PBE0-D3(BJ) on r2SCAN+rVV10 geometries gives the reaction Si-C + HBr → Si-Br + H-C of one molecule with one Si-C bond in a-SiCN:H (39 at.% H, Si36N22C28H54) (at one 1.87 Å bond picked for a low product, with the attacked Si bonded to 1 H, 1 N and 2 C, and the leaving C to 4 Si at angles of 104°, 108° and 129° to the bond) (remark: the glass is a bond-switching model; the highest of 2 saddles) a calculated gap of the cell at Γ (at the transition state) of 5.54 eV.
r2SCAN on HSE06 geometries gives P on O's site in wurtzite ZnO (space group P63mc) (charge 0, spin 1/2, about C1 symmetry, nucleus: O with 4 Zn at 1.96 to 1.98 Å, 3.29 Å from the atom with the most spin) a quadrupole coupling eQVzz/h of ¹⁷O of -0.76 MHz and a net spin on the atom (in its Voronoi cell) of 0.029 electrons.
optB88-vdW//r2SCAN+rVV10 predicts that the reaction [C3H7O]* + Hf(NMe2)4 → NMe2* + [C3H7O]Hf(NMe2)3 (Hf(NMe2)4 = tetrakis(dimethylamido)hafnium) at a full inhibitor layer of isopropanol (bound by iPrOH → C3H7O* + ½ H2; 3.8 per nm²) on clean ruthenium (0001) surface (in-plane cell area 1.57 nm²) (remark: not checked against measurements; the top may be a constrained point on the way into the layer) has a transition-state energy (relative to the separated reactants) of 0.66 eV.
r2SCAN+rVV10 gives a surface O atom (bonded to 2 Al, and to Si of the adsorbate; accepting an H bond from O; 0.2 Å above the adsorbate-free surface's top heavy atom) beside the adsorbed product of the step O-H* + SiMe3Cl → O-SiMe3* + HCl on hydroxyl-terminated α-Al2O3(0001) at a bridging OH coverage of 15.3 nm⁻² (adsorption density 0.73 nm⁻²) (remark: the product may have lower forms) a shortest bond length O-Al of 1.85 Å, a longest bond length O-Al of 2.05 Å, a bond length O-Si (to the adsorbate) of 1.66 Å and a hydrogen-bond length from H to its acceptor (accepted from O) of 2.27 Å.
DFT-PBEsol predicts that phosphorus atoms randomly occupying iridium lattice sites in cubic Ir (space group No. 225) (N_defects/N_sites = 5.8/100) has a root-mean-square displacement of the atoms from their lattice sites of 0.16 Å and a largest principal strain against the perfect crystal at equal volume (in any cell, uncertain by up to 2 points) of 0.3 %.
LAK predicts that B2 AuCd (space group Pm-3m) (r2SCAN structure) (remark: the lattice has imaginary phonons at 295 K in one or more functionals) has a mean Fermi velocity of 16.0 ×10⁵ m/s.
rev-vdW-DF2 gives R-type 2L-WSe2 in a sliding-induced stacking transition from AbA BcB to AbA CaC (anion sites in capitals, lowest plane first, at a biaxial strain of -1%) (remark: not checked against measurements; sensitive to the choice of valence shells) an energy of a shear domain wall (Frenkel-Kontorova model) of 0.967 eV/nm, an energy of a tensile domain wall (Frenkel-Kontorova model) of 1.509 eV/nm and a width of a tensile domain wall (Frenkel-Kontorova model) of 6.65 nm.
ωB97M-V/SMD//B3LYP-D4 predicts that the aqueous cleavage of the Si-Br bond of SiH(SiH3)2-Br (a cluster model of silicon after a halogen's etch) by water (3 further explicit waters, in pure water, associative path) (remark: this method missed its lab check; no saddle was found, so a constrained structure stands in for it) has a Gibbs energy of the first transition state relative to the separated reactants (Si-O forms, 25 °C) of 22.8 kJ/mol.
DFT-r2SCAN gives a pair of substitutional titanium (replacing aluminum) and interstitial hydrogen atoms in cubic Al (space group No. 225) (separated by 1.79 Å, 4 host atoms adjacent to both, 5 Al around H, 108-site supercell) a change in the relaxation volume on pairing of -1.8 Å³, a largest displacement of a host atom of 0.09 Å, a Bader charge of Ti of 0.96 e, a shortest Ti-Al distance of 2.81 Å, a displacement of Ti off the lattice site of 0.00 Å and a Bader charge of H of -1.23 e.
rev-vdW-DF2 gives Co(CO)4/Co(0001) (remark: this method missed its lab check on binding energies; a ligand is bound by another atom than usual) a harmonic free energy of adsorption at 10 Pa (200 °C) of -2.13 eV, a harmonic free energy of adsorption at 10 Pa (300 °C) of -1.80 eV and a harmonic free energy of adsorption at 10 Pa (400 °C) of -1.48 eV.
ωB97M-V/SMD//B3LYP-D4 with no outer waters gives [TaBr(OH)4(H2O)] in water (S = 0 state in a distorted octahedral environment) a HOMO energy of -9.554 eV, a LUMO energy (may be a diffuse state) of 0.579 eV, a continuum solvation energy of -116.9 kJ/mol and a dipole moment of 8.27 D.
optB88-vdW//rev-vdW-DF2 gives the reaction MoO2(NH3)Cl* → MoO2(HCl)(NH2)* on Mo/N-terminated β-Mo2N(001) (remark: the same calculation in rev-vdW-DF2 missed its lab check; only an estimate, as no saddle converged) an activation barrier from the adsorbed reactant of 1.62 eV.
DFT-r2SCAN gives the asymmetric Σ17 61.9° (1 -5 5)/(-7 -1 1) GB in fluorite-type CoSi2 with interstitial C (ML-potential energy ranking 97 of 107 (1 = lowest energy), solute loading 0.99 atoms per nm²) a shortest C-Si distance of 1.75 Å and a Voronoi volume of the C solute of 9.5 Å³.
HISS gives a vacancy of Ge in zinc-blende SiGe (space group F-43m) (an ordered alloy, net spin 2 μB at charge -2 and 1 μB at charge -3) (remark: the same atoms are lower as another defect; the spin is unsure; it has rearranged away from the named sites) a mass-weighted displacement ΔQ between the charge states (-2/-3) of 12.21 amu^½ Å and a largest displacement of an atom between the charge states (-2/-3) of 1.99 Å.
r2SCAN with semicore states predicts that an In atom (bonded to 5 O at 2.07 to 2.16 Å) in low-density amorphous InGaZnO4 (5.53 g/cm³) (quenched sample no. 4, free of defects) (remark: such values missed their lab check, which had only other elements; a learned potential made the glass) has a quadrupole coupling C_Q of ¹¹⁵In of 298 MHz.
transition-state theory on r2SCAN+rVV10 predicts that hydridodimethylaluminium adsorbed on bare Cu(111) (0.88 nm² cell, gas at 10 Pa) has a log10 of the equilibrium fractional coverage by the intact molecule, ignoring reactions (250 °C) of 0.0.
LAK predicts that orthorhombic Al2BaGe2 (space group No. 62) (r2SCAN-relaxed structure, b < a < c) (remark: its Fermi surface is small, so slight doping could change this greatly) has a product ρλ of resistivity and mean free path (constant mean free path, along a) of 516 ×10⁻¹⁶ Ω m², a product ρλ of resistivity and mean free path (constant mean free path, along b) of 240 ×10⁻¹⁶ Ω m², a product ρλ of resistivity and mean free path (constant mean free path, along c) of 1020 ×10⁻¹⁶ Ω m² and a product ρλ of resistivity and mean free path (constant mean free path, from the conductivity's mean over directions) of 423 ×10⁻¹⁶ Ω m².
DFT-PBEsol predicts that polar o-Hf0.5Zr0.5O2 with 6.25% of the cations replaced by Sc and 1.56% of the O sites left vacant as compensation (film orientation (001), biaxial strain +1%, alloy model: one Hf15Zr15Sc2O63 SQS, domain state: single, tensor axes: 1 = long axis, 3 = P direction from the fluorite reference) (remark: not checked against measurements) has a piezoelectric constant e33 of -1.56 C/m², a piezoelectric constant e31 of -1.82 C/m², a piezoelectric constant e32 of -1.54 C/m², a piezoelectric constant e15 of -0.34 C/m² and a piezoelectric constant e24 of 0.62 C/m².
RPBE gives Ca–vacancy pair on the Al sublattice in tetragonal Al4Ca (space group No. 139) (remark: the same calculation in r2SCAN missed its lab check on diffusion in compounds) a migration barrier (in the basal plane) of 1.28 eV, an activation energy of diffusion, formation plus migration (in the basal plane, stoichiometric crystal at 300 °C) of 3.32 eV, a migration barrier counted from the lowest metastable state on its path (in the basal plane) of 1.09 eV, a migration barrier (along c) of 2.09 eV and an activation energy of diffusion, formation plus migration (along c, stoichiometric crystal at 300 °C) of 4.14 eV.
ωB97X-D3(BJ) predicts that gaseous TiCl3(OtBu)⁻ (doublet, anion of: (tert-butoxo)trichlorotitanium) has a highest Hirshfeld spin population on one Cl atom of 0.04 and a Hirshfeld spin population on the tert-butoxo ligand of 0.01.
r2SCAN+rVV10 predicts that SiI4 adsorbed on bare C54-TiSi2(001) (coverage 0.64 per nm², intact) (remark: partly dissociated, with a bond stretched by over 18%; the thin slab distorts; the surface is metastable, as it has a lower form; at best metastable, as a reacted form is lower in r2SCAN+rVV10; a bond of the surface opens) has a net Bader charge on the adsorbate of -1.06 e and a work function change on adsorption of 0.66 eV.
LAK gives interstitial F in a stack of monoclinic ZrO2(010) between TiN(001) electrodes with 5.5 extra O per nm² (d = 2.1 Å from the electrode's outermost plane, interface 1, 9.2×10¹³ cm^-2) (remark: one site in one model) a number of Bader electrons that the electrode gains from the defect of -0.67 and a Bader charge of the F atom of -0.79 e.
ωB97M-V//ωB97X-D3(BJ) gives the pre-reactive complex for WCl5 + cyclo-(OSiH2OSiH2) → W(OSiH2OSiH2Cl)Cl4 (gas phase) (doublet; second reactant: a molecular model of a siloxane ring of two Si; surface modeled: silica) (remark: not checked against measurements; strong spin-orbit coupling is left out) an enthalpy at 298 K relative to the separated reactants of -99.1 kJ/mol.
PBEsol on r2SCAN geometries gives the intrinsic I_1 fault on the (0001) plane in hexagonal GaN (space group No. 186) (ε_zz = +3% (z ∥ plane normal), enthalpy at the corresponding fixed σ_zz) a step in an electron's potential energy across the fault (going towards the cation face) of -0.062 eV.
ωB97M-V/SMD//B3LYP-D4 predicts that the Si-Si cleavage reaction between F⁻(aq) and the Si(SiH3)(OH)F-SiH3 cluster model of silicon (associative pathway, 3 additional explicit waters, etchant concentration 1 mol/L) (remark: this method missed its lab check) has a Gibbs energy barrier at 25 °C (largest rise from the reactants or any minimum reached first) of 42.7 kJ/mol, a log10 of the Eyring rate per bond in s⁻¹ (25 °C, 1 mol/L of etchant) of 5.3 and a log10 of the second-order Eyring rate constant per bond in L mol⁻¹ s⁻¹ (25 °C, dilute limit) of 5.3.
ωB97X-D3(BJ) predicts that the gas-phase reaction SnCl2 + HCOOH → Sn(HCOO)Cl + HCl has a Sn-O distance (new bond in the first product) of 2.25 Å, a Sn-O Mayer bond order (new bond in the first product) of 0.93, a Hirshfeld charge on the Sn in the first product of 0.50 e, a H-Cl distance (new bond in the second product) of 1.28 Å and a H-Cl Mayer bond order (new bond in the second product) of 0.99.
r2SCAN+rVV10 predicts that Al-doped tetragonal (P42/nmc) HfO2 with Al on 12.5% of cation sites and compensating vacancies on 3.12% of O sites (in-plane lattice fixed to the polar phase's (001) plane at +2% biaxial strain, most stable orientation of this phase, one Hf28Al4O62 special quasirandom structure) (remark: this method missed its lab check; the tetragonal cell is distorted, and is tetragonal only on average) has a mean static permittivity (at fixed strain) of 25.5, a static permittivity normal to the film (at fixed strain, with its fourfold axis in the film's plane) of 26.6, a lowest principal static permittivity (at fixed strain) of 18.3, a middle principal static permittivity (at fixed strain) of 25.8 and a highest principal static permittivity (at fixed strain) of 32.3.
rev-vdW-DF2//r2SCAN+rVV10 predicts that the reaction Co* + Cl* + HNMe2(g) → Co(NMe2)* + HCl(g) at a top Co atom (originally bonded to 5 Cl) on (10-14) CoCl2 surface (1.49 nm² slab cell) (remark: not checked against measurements; its electronic state is in doubt) has a reaction energy of the ligand's uptake of 0.52 eV.
PBEsol + Kubo-Greenwood predicts that oxygen atoms inserted at random interstitial positions in hexagonal Pd2Si (space group No. 189) (mean over directions with stationary atoms, 5.8 defects for every 100 sites of the host lattice) (remark: not checked against measurements; part may come from the host's own distortion; many defects may have changed form on relaxing; a cell changed shape, which a film might not allow) has a residual resistivity of 144 μΩ cm and a residual resistivity per defect concentration of 25 μΩ cm per % of sites.
r2SCAN on HSE06 geometries gives the point defect P_O in low quartz (O2Si) (charge state +1, total spin 1, approximate point group C1) (remark: such values missed their lab check; the ground state is unsure; not corrected for spin contamination) a zero-field splitting D (spin-spin part only) of 9764 MHz and a size of the zero-field splitting E (spin-spin part only) of 232 MHz.
RPBE//rev-vdW-DF2 gives the reaction Al(N(CH3)2)3Cl* → Al(N(CH3)2)2Cl* + N(CH3)2* on Al-terminated γ-TiAl(110) an activation barrier from the adsorbed reactant of 0.57 eV.
transition-state theory on optB88-vdW//r2SCAN+rVV10 gives the reaction N-H* + RuO4 → N-RuO3(OH)* on β-Si3N4(0001) with surface group densities of 6.0 nm⁻² (OH) and 6.0 nm⁻² (NH) (1.50 nm² supercell, gas pressure 10 Pa) (remark: r2SCAN+rVV10 missed its lab check on sticking probabilities; a lower path may exist; the product can fall back, so it assumes a further step that takes 1 s; the slab has a lower form; with estimated vibrations) a log10 of the net rate per site in s⁻¹, ignoring competing reactions (150 °C) of -28.0, a log10 of the net rate per site in s⁻¹, ignoring competing reactions (250 °C) of -25.0, a log10 of the net rate per site in s⁻¹, ignoring competing reactions (350 °C) of -23.0 and a log10 of the net rate per site in s⁻¹, ignoring competing reactions (450 °C) of -21.5.